Compound; Symmetry; Case; Functional; Result
hexagonal yttrium(III) nitride; P6₃/mmc; -; r2SCANh; magnetic moment 0.00 μB per atom
monoclinic NdBi₁₁SbOSe₇; Cm; -; r²SCAN; volume 31.4 Å³ per atom
Ac3Si6N11; P4bm; -; r²SCAN; magnetic moment 0.00 μB per atom
orthorhombic sulfuryl difluoride; Fmm2; -; r2SCAN+rVV10; bulk modulus 11 GPa
monoclinic PbMnF₈; C2/m; -; r2SCAN+rVV10; "density 5.36 g/cm³; energy above competing phases 37 meV/atom; cohesive energy 3.69 eV/atom"
hexagonal Ge₂NbN₄; P6₃/mmc; -; r²SCAN; "shear modulus 72 GPa; Young's modulus 176 GPa"
rhombohedral Lu₂Zr₃S₉; R3̄m; -; DD-r2SCANH with spin-orbit coupling; excess of the least direct gap over the band gap by DD-r2SCANH 0.02 eV
monoclinic Al₂Si₂O₇; C2/m; -; HSE06; calculated least direct gap 7.30 eV
tetragonal Ti₄C₃N; I4/mmm; (100) surface, slab: large; BEEF-vdW, on RPBE's structures; adsorption energy of H by BEEF-vdW -0.13 eV
cubic CoNi₁₂Ga₃; Im3̄m; -; r²SCAN; formation energy -0.20 eV per atom
CmZrO4; Fd-3m; -; HSE06; calculated band gap 1.22 eV
BaPdZn; P63/mmc; -; GGA-PBEsol; volume 25.5 Å³ per atom